diamond cubic silicon, complex of Cu at an interstitial site and a substitutional Zn impurity (Cu_i–Zn_Si), charge 0, spin 1/2, about Cs symmetry, nucleus: Si with 3 Si at 2.34 to 2.36 Å, 1 Cu at 2.53 Å and 1 Zn at 2.55 Å, with the most spin, mean of 2 alike by HSE06 -> net spin on the atom (in its Voronoi cell) 0.168 electrons, net s spin on the atom (in its PAW sphere) 0.009 electrons, net p spin on the atom (in its PAW sphere) 0.070 electrons, net d spin on the atom (in its PAW sphere) 0.001 electrons